gaseous TaMe, name: methyltantalum / ωB97M-V without VV10//ωB97X-D3(BJ) (remark: not checked against measurements) / isotropic static electronic polarizability: 14.0 Å^3
diamond cubic Si (space group Fd-3m), interstitial H next to interstitial O, charge -1, Cs symmetry, local vibrational mode: the highest of 5, mainly a stretch of Si-H / DFT (r2SCAN) / harmonic frequency ω: 1379 cm^-1 / ω_harm (64-site cell, 1 k-point): 1395 cm^-1 / harmonic vibrational frequency of the deuterated defect (H → D): 988 cm^-1 / ω_harm (²⁸Si → ³⁰Si at one Si 1.63 Å from defect H): 1378 cm^-1
oxygen vacancy near the a-Al2O3/a-InGa3Zn2O8 interface, site in the amorphous InGa3Zn2O8 film, 6.5 Å off interface 2, bonds to 1 gallium, 2 indium and 1 zinc / DFT (r2SCAN) (remark: one site in one model; a nearby site is lower; a lower state of another sort isn't counted; not converged with the cell's size; a lower structure may be missing; the same calculation in HSE06 missed its lab check) / effective electron correlation energy, U_eff, of the defect in charge state +1: -1.37 eV
clean (110) surface of molybdenum, reaction MoO2Cl2 → MoO2Cl2* (between the inhibitors) at a full inhibitor layer of butylamine (bound by BuNH2 → C4H10N* + ½ H2; 5.9 per nm²), 1.54 nm² supercell / rev-vdW-DF2//r2SCAN+rVV10 (remark: not checked against measurements; the adsorbed precursor is ionized, so this holds only at about one per cell; the inhibitors move aside, over an unknown barrier; the top may be a constrained point on the way into the layer) / ΔE‡ (from the adsorbed state): 2.34 eV
gas-phase dissociative electron attachment e⁻ + GeMe2I2 → GeMeI2 + CH3⁻ / r2SCAN-D4//ωB97X-D3(BJ) (remark: not checked against measurements) / minimum energy thermochemically required for the reaction at 0 K: 3.01 eV
alpha-GaN, complex formed by Sc on the Ga site and a N monovacancy, N↑ − N↓ equivalent to 0 μB at q = +3 and 1 μB at q = +2, higher-lying local minimum at q = +3 / HISS (remark: the pair isn't bound at some charges; such values missed their lab check) / relaxation energy in charge state +3, from the equilibrium geometry of charge state +2: 0.77 eV / electron–phonon coupling strength (Huang–Rhys factor) in charge state +3, from the geometry of charge state +2: 30 / effective phonon energy at charge +3, +3/+2 configuration coordinate: 22 meV / relaxation energy in charge state +2, from the equilibrium geometry of charge state +3: 0.82 eV / electron–phonon coupling strength (Huang–Rhys factor) in charge state +2, from the geometry of charge state +3: 30 / effective phonon energy at charge +2, +3/+2 configuration coordinate: 24 meV
bare amorphous HfO2, ligand transfer O* + CCl4 → O-CCl3* + Cl*, which hands Cl to a top Hf atom (originally bonded to 5 O), 1.19 nm² cell / transition-state theory on r2SCAN+rVV10 (remark: not checked against measurements; a lower path may exist; one patch of a glass that a learned potential made) / log10 of the reaction rate per free site (s⁻¹) from the gas at 1 Torr and 150 °C: 4.4 / log10 of the reaction rate per free site (s⁻¹) from the gas at 1 Torr and 250 °C: 4.0 / log10 of the reaction rate per free site (s⁻¹) from the gas at 1 Torr and 350 °C: 3.7 / base-10 logarithm of the forward rate constant in s⁻¹ at 150 °C, with the adsorbed state as the initial state: 5.4 / base-10 logarithm of the forward rate constant in s⁻¹ at 250 °C, with the adsorbed state as the initial state: 6.9 / base-10 logarithm of the forward rate constant in s⁻¹ at 350 °C, with the adsorbed state as the initial state: 7.9
the gas-phase reaction GaF3(OH2) → GaF3 + H2O / a collision-limit estimate on PBE0-D3(BJ) (remark: not checked against measurements) / maximum possible log10 k∞ at 200 °C, k∞ in s⁻¹: 5.5 / maximum possible log10 k∞ at 300 °C, k∞ in s⁻¹: 7.4 / maximum possible log10 k∞ at 400 °C, k∞ in s⁻¹: 8.7
t-phase ZrO2 (P42/nmc) with 3.12% Ba (cation-site basis) and 1.56% compensating O vacancies (O-site basis), in-plane lattice fixed to the polar phase's (001) plane at -3% biaxial strain, most stable orientation of this phase, one Zr31BaO63 special quasirandom structure / DFT (r2SCAN) (remark: the same calculation in r2SCAN+rVV10 missed its lab check) / energy relative to the polar orthorhombic Pca2_1 film: 7.8 meV per formula unit
the gas-phase dissociative electron attachment e⁻ + ZrCpCl2 → ZrCl2⁻ + Cp / ωB97M-V//ωB97X-D3(BJ) (remark: not checked against measurements) / minimum energy thermochemically required for the reaction at 0 K: 3.24 eV
one Ga atom on free-standing monolayer h-BN with a single B vacancy / HSE06+rVV10 on r2SCAN+rVV10 geometries (remark: the same calculation in r2SCAN+rVV10 missed its lab check) / adsorption energy at the most stable site, relative to the isolated atom (positive = bound): 9.09 eV / transition-state energy for penetration relative to the free atom: -8.70 eV / ΔE at the most stable site, relative to an adatom on the defect-free sheet: -8.78 eV / ETS for penetration vs. adatom on the pristine sheet: -8.40 eV
hydroxylated α-Al2O3(0001) with a bridging OH density of 15.3 nm⁻², band of the O-H stretch of OH bonded to two Al (the lower in wavenumber of 2 such; 3 modes per cell) at the reacting site before the step O-H* + MoF6 → O-MoF5* + HF, cell area 1.4 nm² / r2SCAN+rVV10 / average length of the stretching bonds: 0.961 angstrom / axial component of the bond's Cartesian interatomic force constant: 49.2 eV/Å²
amorphous In-Ga-Zn oxide (In:Ga:Zn = 1:1:2), O atom (neighbours Ga at 1.82 Å (which has 4 O), Ga at 1.86 Å (3 O), Zn at 1.97 Å (4 O); 3.42 Å from the defect) at an O vacancy holding one H (charge 0; as H on metal; the missing O was bonded to 2 Ga and 1 Zn; nearest metals Ga at 1.9 Å, Zn at 2.5 Å, Ga at 2.7 Å, Zn at 3.1 Å and Zn at 3.2 Å) / DFT (r2SCAN) (remark: not checked against measurements; a learned potential made the glass; this form is never the stable one in HSE06) / ¹⁷O a_iso: -69.7 MHz / smallest-magnitude ¹⁷O A-tensor principal component: -57.0 MHz / principal value of A(¹⁷O) with the second-largest magnitude: -57.4 MHz / largest-magnitude principal value of the ¹⁷O hyperfine tensor: -94.8 MHz
c-In2O3, Ga on the In site, indium site of S6 point symmetry, charge q = +2, scattering from mobile carriers omitted, [defect] = 1 × 10²⁶ m⁻³ / PBEsol (partly with r2SCAN force constants) + T-matrix and Boltzmann transport (remark: the same calculation in r2SCAN missed its lab check on dopants that give free carriers; the defect's scattering is probably a little low; rough, as an atom is too loosely held to be harmonic) / mean phonon-defect scattering rate τ⁻¹ at a frequency of 0.5 THz: 0.22 ns⁻¹ / mean phonon-defect scattering rate τ⁻¹ at a frequency of 1 THz: 4.3 ns⁻¹ / mean phonon-defect scattering rate τ⁻¹ at a frequency of 1.5 THz: 32 ns⁻¹ / mean phonon-defect scattering rate τ⁻¹ at a frequency of 2 THz: 97 ns⁻¹ / mean phonon-defect scattering rate τ⁻¹ at a frequency of 3 THz: 120 ns⁻¹ / mean phonon-defect scattering rate τ⁻¹ at a frequency of 4 THz: 110 ns⁻¹
InGaZnO4 quenched into the amorphous state at 270 K ps⁻¹, O atom (bonded to 2 In and 1 Ga at 1.84 to 2.11 Å), defect-free, melt-quenched sample 7 / LAK on r2SCAN geometries (remark: such values missed their lab check; a learned potential made the glass) / C_Q (e²qQ/h) of ¹⁷O: 5.52 MHz
amorphous 2:1:1 indium-gallium-zinc oxide, O atom (neighbours Ga at 1.87 Å (which has 4 O), Ga at 1.88 Å (4 O), In at 2.12 Å (4 O); 2.82 Å from the defect) at an O vacancy (charge +1; the missing O was bonded to 1 In, 1 Ga and 1 Zn; nearest metals Ga at 1.7 Å, In at 1.9 Å, Zn at 2.0 Å, Ga at 3.2 Å and Zn at 3.5 Å) / LAK on r2SCAN geometries (remark: a learned potential made the glass; this form is never the stable one in HSE06) / l = 0 component of the spin population in the atom's PAW augmentation sphere: 0.006 electrons / atomic p spin population (PAW sphere): 0.049 electrons